First-principles data

DFT-HSE06 run on SnIBr [P3m1] finished: calculated band gap = 2.58 eV